Simulation summary

kesterite-type Cu2ZnGeTe4 by HSE06+D3 -> calculated E_g (direct) 0.96 eV, calculated SOC-corrected band gap 0.50 eV, mass density 6.18 g/cc, energy relative to competing phases -5 meV atom⁻¹ [experiment: Cu2ZnGeTe4 (stannite, I-42m): density = 6.067 g/cm³ (300 K, X-ray)]
gamma-diindium triselenide (space group P61) by r2SCANh -> calculated E_g (direct) 2.11 eV, calculated SOC-corrected band gap 2.02 eV, mass density 5.21 g/cc, energy relative to competing phases -23 meV atom⁻¹ [experiment: band gap = 1.81 eV (γ); In2Se3 (phase not stated): density = 5.67 g/cm³ (300 K)]
AlGeTe3 (space group R-3) by DFT-HSE06 -> calculated E_g (direct) 1.85 eV, mass density 5.02 g/cc, energy relative to competing phases 0 meV atom⁻¹
Ga2Al2C3 (space group R-3m) by DFT-HSE06 -> calculated E_g (direct) 2.78 eV, calculated SOC-corrected band gap 1.10 eV, mass density 4.57 g/cc, energy relative to competing phases 259 meV atom⁻¹